Simulation summary

* Al(Me-amd)Cl adsorbed on Al/Rh-terminated RhAl(110), Me-amd: N,N'-dimethylacetamidinate: rev-vdW-DF2 shortest adsorbate-to-substrate Al–Rh bond distance 2.40 angstrom, minimum Al-Al bond length between adsorbate and surface 2.94 angstrom, shortest adsorbate-to-substrate N–Al bond distance 2.21 angstrom, maximum Al-N bond length within the adsorbate 2.00 angstrom, maximum C-N bond length within the adsorbate 1.47 angstrom, intramolecular Al–C bond length of the adsorbed species 2.43 angstrom